DFT results

r²SCAN+rVV10 gives Cs3TlMg2Br8 in P-3m1 an energy above hull of 78 meV/atom, a cohesive energy of 3.16 eV/atom, a density of 3.90 g/cm³ and a formation energy with spin-orbit coupling of -1.700 eV/atom.
r²SCAN predicts that LaSc2In2 in P4/mbm has a unscreened plasma energy of free electrons of 2.87 eV, a least unscreened plasma energy over polarisations of 2.07 eV, a lowest plasmon of 12.14 eV, a plasmonic quality −ε1/ε2 at 633 nm of 0.07, a sunlight absorbed by an opaque piece of 45 % and a daylight through a 10 nm film of 27 %.
r²SCAN gives PtAuSn4 in P4/mmm a reflectance (450 nm) of 55 %, a reflectance (550 nm) of 68 %, a reflectance (633 nm) of 72 % and a reflectance (650 nm) of 72 %.
r²SCAN+rVV10 shifted to the HSE06 gap gives C14H18 in P2_1/c a refractive index at long wavelengths of 1.70, an electronic permittivity of 2.88, a refractive index at 589 nm of 1.72, a birefringence at long wavelengths of 0.152, a birefringence at 589 nm of 0.173 and a Abbe number of 40.
r²SCAN gives LiAg2F4 in Fddd a field gradient Vzz (F) of 8.18 ×10²¹ V/m² and a field gradient's asymmetry (F) of 0.49.
r²SCAN predicts that Ca2Ag3Al in P6_3/mmc has an electrons per atom (filled shells, Ag 4d) of 9.8, a band centre from the Fermi level (filled shells, Ag 4d) of -5.07 eV, an electrons per atom (filled shells, Al 3p) of 3.2 and a band centre from the Fermi level (filled shells, Al 3p) of -2.00 eV.
r²SCAN gives Zn2GaAl in Pmma a shear modulus of 25.7 GPa, a Young's modulus of 69.8 GPa, a Poisson ratio of 0.36, a density of 6.13 g/cm³, a hydrostatic bulk modulus of 82.3 GPa and a universal anisotropy index of 0.62.
r²SCAN+rVV10 predicts that C12H12N4O4Zn in P-1 has a volume of 10 Å³ per atom.
r²SCAN predicts that BaCuHgF6 in C2 has an energy above hull of 59 meV/atom, a cohesive energy of 3.80 eV/atom, a density of 5.65 g/cm³ and a formation energy with spin-orbit coupling of -2.499 eV/atom.
r²SCAN predicts that LiYPb2 in P4/mmm has a resistivity times mean free path along worst axis of 17.8 ×10⁻¹⁶ Ω m².
r²SCAN gives Ra4LaIr3O12 in C2/m a mean Bader charge (Ra) of 1.66 e, a mean Bader charge (La) of 2.07 e, a mean Bader charge (Ir) of 1.74 e and a mean Bader charge (O) of -1.16 e.
r²SCAN+U gives Ba5Cr3O12F in P6_3 a calculated band gap of 0.6 eV.
r²SCAN+U+rVV10 gives K2PbVCl8 in P2/m a nearest neighbours (V–Cl) of 2.28 Å, a nearest neighbours (Pb–Cl) of 2.76 Å and a nearest neighbours (K–Cl) of 2.96 Å.
r²SCAN predicts that TaNbO4 in P2/c has a mean Bader basin volume (Ta) of 9.1 Å³, a mean Bader basin volume (Nb) of 11.6 Å³ and a mean Bader basin volume (O) of 12.5 Å³.
r²SCAN gives Ta2NbGa in P4/mmm a mean interband ε2 from 800 to 2500 nm of 40.
r²SCAN predicts that LaNiP in I4_1md has an energy of formation of -1.3 eV per atom.